Computed values

With r2SCAN+rVV10, we obtain for C8H2Ag5N5O9 in P-1 a nearest-neighbour bond length d(Ag–N) of 2.22 Å.
Calculations on RbKPb2Bi2 in Imm2 with r2SCAN+rVV10 yield a nearest-neighbour bond length d(Pb–Bi) of 3.18 Å, a nearest-neighbour bond length d(K–Bi) of 3.93 Å and a nearest-neighbour bond length d(Rb–Bi) of 3.94 Å.
Calculations on Y3ScZn4 in R-3m with DFT (r2SCAN) yield a nearest-neighbour bond length d(Y–Zn) of 2.95 Å and a nearest-neighbour bond length d(Sc–Zn) of 2.99 Å.
With r2SCAN+rVV10, we obtain for Rb4Cu2BiSb in Amm2 a nearest-neighbour bond length d(Cu–Sb) of 2.48 Å, a nearest-neighbour bond length d(Cu–Bi) of 2.58 Å, a nearest-neighbour bond length d(Rb–Cu) of 3.58 Å and a closest Rb–Rb contact distance of 3.59 Å.
With DFT (r2SCAN), we obtain for Rh3Si7 in Im-3m a closest Si–Si contact distance of 2.36 Å and a nearest-neighbour bond length d(Rh–Si) of 2.45 Å.
Calculations on C10H6N4O5Zn in P-1 with r2SCAN+rVV10 yield a nearest-neighbour bond length d(O–H) of 0.98 Å, a nearest-neighbour bond length d(N–H) of 1.02 Å, a nearest-neighbour bond length d(C–H) of 1.08 Å, a nearest-neighbour bond length d(C–O) of 1.25 Å, a nearest-neighbour bond length d(C–N) of 1.31 Å and a closest C–C contact distance of 1.39 Å.
With DFT (r2SCAN), we obtain for Ba2In7Si in P-4m2 a closest In–In contact distance of 2.84 Å, a nearest-neighbour bond length d(In–Si) of 2.87 Å and a nearest-neighbour bond length d(Ba–In) of 3.75 Å.
With DFT (r2SCAN), we obtain for YPdPt2Si2 in P-3m1 a nearest-neighbour bond length d(Pt–Si) of 2.41 Å, a nearest-neighbour bond length d(Pd–Si) of 2.71 Å and a nearest-neighbour bond length d(Y–Pt) of 3.10 Å.
Calculations on Rb2AgMgCl5 in Cmc21 with r2SCAN+rVV10 yield a nearest-neighbour bond length d(Ag–Cl) of 2.43 Å, a nearest-neighbour bond length d(Mg–Cl) of 2.44 Å and a nearest-neighbour bond length d(Rb–Cl) of 3.16 Å.
With DFT (r2SCAN), we obtain for Ca3Hf3TaN8 in R-3m a nearest-neighbour bond length d(Ta–N) of 2.10 Å, a nearest-neighbour bond length d(Hf–N) of 2.21 Å and a nearest-neighbour bond length d(Ca–N) of 2.47 Å.
Calculations on CaNi5Si3 in Cmcm with DFT (r2SCAN) yield a nearest-neighbour bond length d(Ni–Si) of 2.20 Å and a nearest-neighbour bond length d(Ca–Si) of 3.08 Å.
With r2SCAN+rVV10, we obtain for Rb2YPaSe4 in P2/m a nearest-neighbour bond length d(Y–Se) of 2.89 Å, a nearest-neighbour bond length d(Pa–Se) of 2.93 Å and a nearest-neighbour bond length d(Rb–Se) of 3.38 Å.
Calculations on L-cysteine form I (C3H7NO2S) with r2SCAN+rVV10 yield a nearest-neighbour bond length d(H–N) of 1.03 Å, a nearest-neighbour bond length d(C–H) of 1.09 Å, a nearest-neighbour bond length d(C–O) of 1.25 Å and a nearest-neighbour bond length d(H–S) of 1.36 Å.
With DFT (r2SCAN), we obtain for SrPt2GaGe in P4/nmm a nearest-neighbour bond length d(Pt–Ge) of 2.53 Å, a nearest-neighbour bond length d(Pt–Ga) of 2.54 Å and a nearest-neighbour bond length d(Sr–Pt) of 3.34 Å.
Calculations on Au4GaBi5 in C2/m with r2SCAN+rVV10 yield a nearest-neighbour bond length d(Au–Ga) of 2.61 Å and a nearest-neighbour bond length d(Au–Bi) of 2.87 Å.
With DFT (r2SCAN), we obtain for La7Zn3 in C2/m a nearest-neighbour bond length d(La–Zn) of 3.09 Å.
With r2SCAN+rVV10, we obtain for PbMgSn2Cl8 in P2/m a nearest-neighbour bond length d(Mg–Cl) of 2.52 Å, a nearest-neighbour bond length d(Sn–Cl) of 2.82 Å and a nearest-neighbour bond length d(Pb–Cl) of 2.86 Å.
With DFT (r2SCAN), we obtain for MgZr3Pd12 in P4/mmm a nearest-neighbour bond length d(Zr–Pd) of 2.74 Å, a closest Pd–Pd contact distance of 2.81 Å and a nearest-neighbour bond length d(Mg–Pd) of 2.82 Å.
With r2SCAN+rVV10, we obtain for Sr2CaPd3Bi4 in P-4m2 a nearest-neighbour bond length d(Pd–Bi) of 2.72 Å, a nearest-neighbour bond length d(Ca–Bi) of 3.03 Å and a nearest-neighbour bond length d(Sr–Bi) of 3.57 Å.
With DFT (r2SCAN), we obtain for Zr3Ni4Al2 in C2/m a nearest-neighbour bond length d(Ni–Al) of 2.39 Å, a closest Ni–Ni contact distance of 2.43 Å and a nearest-neighbour bond length d(Zr–Ni) of 2.53 Å.
With DFT (r2SCAN), we obtain for Ca2MgAl in P4/mmm a nearest-neighbour bond length d(Ca–Al) of 3.31 Å and a nearest-neighbour bond length d(Ca–Mg) of 3.31 Å.
Calculations on C4H11ClSi in Pna21 with r2SCAN+rVV10 yield a nearest-neighbour bond length d(C–H) of 1.09 Å, a nearest-neighbour bond length d(C–Cl) of 1.81 Å and a nearest-neighbour bond length d(Si–C) of 1.86 Å.
With r2SCAN+rVV10, we obtain for PrTbH2Cl4 in P-6m2 a nearest-neighbour bond length d(Pr–H) of 2.22 Å, a nearest-neighbour bond length d(Tb–H) of 2.22 Å, a nearest-neighbour bond length d(Tb–Cl) of 2.81 Å and a nearest-neighbour bond length d(Pr–Cl) of 2.88 Å.
With DFT (r2SCAN), we obtain for Sc2PtAg in Fm-3m a nearest-neighbour bond length d(Sc–Ag) of 2.89 Å and a nearest-neighbour bond length d(Sc–Pt) of 2.89 Å.